Simulation summary

Q: What does optB88-vdW give for a 2D sheet of iron tantalum selenide (FeTaSe₄) (Cm) (4-layer-thick film) (remark: doubtful)?
A: The density of states within about 0.2 eV of the Fermi level is 0.298 states/eV per atom.

Task: estimate the rVV10 result for platinum nickel silicide (PtNiSi₂) (Pmn2₁).
Answer: density of states within about 0.2 eV of the Fermi level 0.292 states/eV per atom

Task: estimate the DFT-PBE result for the (100) surface of CoAuGe2 (Pmn21) (7.3 Å film).
Answer: density of states within about 0.2 eV of the Fermi level 0.552 states/eV per atom

Q: What does RPBE give for a (111)-oriented slab of diberyllium boride (thickness ≈ 11 Å)?
A: The density of states within about 0.2 eV of the Fermi level is 0.337 states/eV per atom.

Q: What does DFT (LDA) give for a PdPTe(010) slab (Cm) (5.4 Å thick)?
A: The density of states within about 0.2 eV of the Fermi level is 0.610 states/eV per atom.

Task: estimate the DFT (r2SCAN) result for an alpha-titanium(II) oxide(100) slab (9.7 Å thick).
Answer: density of states within about 0.2 eV of the Fermi level 0.452 states/eV per atom

Q: What does PW91 give for a 2D sheet of VSSe (P6₃mc) (1L nanosheet) (remark: doubtful)?
A: The density of states within about 0.2 eV of the Fermi level is 0.879 states/eV per atom.

Q: What does DFT (LDA) give for a SiWO₄(100) slab (Cmmm) (12.7 Å thick)?
A: The density of states within about 0.2 eV of the Fermi level is 0.131 states/eV per atom.

Task: estimate the DFT (LDA) result for Hf₂CH (R3̄m).
Answer: density of states within about 0.2 eV of the Fermi level 0.481 states/eV per atom and mean Fermi velocity 4.420 10⁵ m/s

Task: estimate the rev-vdW-DF2 result for a 2D sheet of cobalt bismuth selenide (CoBi₂Se₄) (R3̄m) (1L nanosheet).
Answer: density of states within about 0.2 eV of the Fermi level 0.357 states/eV per atom, spin polarisation near the Fermi level 81.26 % and largest spin moment on one atom 0.869 μB

Task: estimate the DFT-PBE result for a Si₅C(112̄0) slab (P3m1) (7.2 Å thick).
Answer: density of states within about 0.2 eV of the Fermi level 0.198 states/eV per atom

Task: estimate the DFT-PBEsol result for a dihafnium sulfide(101̄0) slab (P6₃/mmc) (8.7 Å thick).
Answer: density of states within about 0.2 eV of the Fermi level 0.877 states/eV per atom

Task: estimate the DFT-PBEsol result for a (100)-oriented slab of Hf-Ti compound HfTi₂ (parent-cubic {111} orientation, thickness of about 7 Å, with replacement of the outermost titanium by tantalum).
Answer: density of states within about 0.2 eV of the Fermi level 1.522 states/eV per atom

Task: estimate the DFT (r2SCAN) result for the (100) surface of C54 TiGe2 (Fddd) (5.0 Å film).
Answer: density of states within about 0.2 eV of the Fermi level 0.659 states/eV per atom

Task: estimate the DFT (r2SCAN) result for the (100) surface of Fe2Ni3 (C2/m) (10.6 Å film).
Answer: density of states within about 0.2 eV of the Fermi level 0.811 states/eV per atom, spin polarisation near the Fermi level -68.88 % and largest spin moment on one atom 3.048 μB

Q: What does DFT-PBEsol give for a (110)-oriented slab of Mg-Au compound MgAu (thickness ≈ 9 Å)?
A: The density of states within about 0.2 eV of the Fermi level is 0.369 states/eV per atom.